Q: What does rVV10 give for Cl2F3GeI [Cmce, No. 64] (at a pressure of 0.5 GPa)?
A: The volume is 22.2 Å³/atom.

Task: estimate the MACE-MPA-0 (machine-learned potential) result for Hg2Pb2SSe3 [Cm, No. 8] (remark: doubtful: it relaxed to a cell whose proportions differ from the given one's by over 8%).
Answer: volume 29.4 Å³/atom

Q: What does PBEsol give for NpCuPO [P4/nmm] (+0.8% uniaxial strain along [001])?
A: The mean transverse strain is -0.252 %.

Q: What does HSE06 give for CdMg3O4 [R-3m, No. 166]?
A: The calculated smallest direct gap is 3.812 eV.

Q: What does vdW-DF give for Co6Ge6Ti [P6/mmm, No. 191] (-2.25% strain along [0001], no Poisson relaxation)?
A: The calculated band gap is 0.00 eV.

Q: What does PBEsol give for FeIn5Ru4 [P4/mmm, No. 123] (at the lattice parameters of FeCo4In5)?
A: The mean distance to the nearest neighbour is 2.669 Å and the mean distance from the Ru site to its 8 nearest neighbours is 2.687 Å.

Task: estimate the CHGNet 0.3.0 (machine-learned potential) result for La2NiO6Zr [R-3, No. 148] (remark: not the ground state; without LO-TO splitting).
Answer: highest zone-center phonon 676 cm-1

Task: estimate the r2SCAN result for MoPSb [Cmc21, No. 36].
Answer: density of states within about 0.2 eV of the Fermi level 0.191 states/eV per atom

Q: What does HSE06 give for CrMnIrNi [Pmmm] (remark: not the ground state; doubtful)?
A: The density of states within about 0.2 eV of the Fermi level is 0.537 states/eV per atom and the mean Fermi velocity is 4.985 10⁵ m/s.

Task: estimate the SOGGA result for NiSe4Y5 [I4/m, No. 87] ((001) biaxial strain, ε = +0.8%).
Answer: calculated band gap 0.00 eV

Q: What does r²SCAN+SOC give for CGe2Si [R3m, No. 160]?
A: The formation energy is 0.43 eV/atom.

Experimentally, unstrained In2Se4Zn (defect chalcopyrite, I-4) has a band gap of 1.82 eV (298 K).
Task: estimate the vdW-DF2 result for In2Se4Zn [R3m, No. 160] ((0001) biaxial strain, ε = +2%).
Answer: calculated band gap 0.00 eV